Calculated properties

With ωB97M-V//ωB97X-D3(BJ), we obtain for the gas-phase dissociation V(OMe)4⁺ → V(OMe)3 + OCH3⁺ (rearranged) (remark: not checked against measurements) a fragmentation energy at 0 K of 3.45 eV.

With r2SCAN+rVV10, we obtain for AlHMe2 adsorbed on Ru(0001), with a full layer of H in fcc hollows (molecularly adsorbed at 0.99 per nm²) (remark: a bond of the surface opens) a length of the shortest adsorbate-to-surface Al-Ru bond of 2.70 angstrom, a length of the shortest adsorbate-to-surface H-Ru bond of 1.67 angstrom, a largest Al-H bond length change, adsorbed minus free molecule of 0.220 angstrom and a largest Al-C bond length change, adsorbed minus free molecule of 0.021 angstrom.

Calculations on SiMe3Cl adsorbed on bare β-Si3N4(0001) (molecularly adsorbed at 0.67 per nm²) with RPBE-D3//r2SCAN+rVV10 (remark: not checked against measurements; the surface is metastable, as it has a lower form; at best metastable, as a reacted form is lower in r2SCAN+rVV10) yield an electronic adsorption energy ΔE_ads, exothermic negative of -1.03 eV.

With DD-RSH-CAM, we obtain for interstitial magnesium (Mg_{i}) in 2H-MoSe2 (remark: a charge may not be stable; a lower state may be missing; a less sure level; may be too deep; this method missed its lab check) a double donor level (+/2+) above Ev of 0.93 eV, a double donor level (+/2+) below Ec of 0.46 eV, a donor level (0/+) above Ev of 1.14 eV and a donor level (0/+) below Ec of 0.24 eV.

With LDA on r2SCAN+rVV10 geometries, we obtain for an orthorhombic (Pca2_1) Hf0.5Zr0.5O2(001) ferroelectric capacitor with Mo(110) electrodes at zero bias (ordered-alloy slab of 8 cation planes, bcc Mo strained to fit the slab, abrupt single-domain approximation, polarization with respect to cubic fluorite, 1/6 O introduced per terminating cation at the upper interface) (remark: not checked against measurements; such voltages were far off in lab checks, mostly with the wrong sign) a built-in potential at zero displacement field (top minus bottom electron barrier) of -0.08 V.

With HSE06 on r2SCAN geometries, we obtain for an In atom (neighbours O at 2.12, 2.15, 2.16, 2.17 and 2.19 Å; nearest metal Zn at 3.05 Å; 4.79 Å from the defect) at an O vacancy (charge +1; the missing O was bonded to 2 In and 1 Zn; nearest metals Zn at 2.0 Å, In at 2.0 Å, In at 2.0 Å, In at 3.6 Å and Zn at 3.6 Å) in amorphous indium-zinc oxide (2:1 In:Zn) (remark: a learned potential made the glass; the structure isn't a minimum in HSE06; it may ionize in a larger cell; this form is never the stable one in HSE06) a s-orbital spin population in the atom's PAW sphere of 0.002 electrons, a p-electron spin moment of the atom within its PAW sphere of 0.000 electrons and an on-site d spin population (PAW sphere) of 0.000 electrons.

Calculations on a Si atom (in C3H9Si; bonded to 3 C, and to N of the surface) of reacted SiHMe3 (split into C3H9Si (on N) and H (on Ta)) on clean cubic TaN(100) in a distorted geometry (areal coverage of 0.65 per square nanometer) with RPBE ΔSCF on r2SCAN+rVV10 geometries (remark: not checked against measurements; the thin slab distorts; the surface is metastable, as it has a lower form; the slab is probably too thin, so it may be 0.4 eV off; other products may be lower) yield a core-level Si 2p3/2 binding-energy shift (relative to Si bonded to H and 3 C in gaseous SiHMe3, after adding the adsorbate-free surface's work function) of -1.43 eV.

With r2SCAN ΔSCF, we obtain for an indium dopant on a tin site (In_{Sn}) in tetragonal SnO (charge -1, atom: Sn with 4 O at 2.18 to 2.26 Å, 3.6 Å from the defect) (remark: such values missed their lab check, which had only other elements) a Sn 3d BE shift vs. pristine crystal of -0.26 eV, an initial-state Sn 3d binding-energy shift with respect to the pristine crystal of -0.25 eV and a final-state term of the Sn 3d CLS (referenced to the defect-free bulk) of -0.01 eV.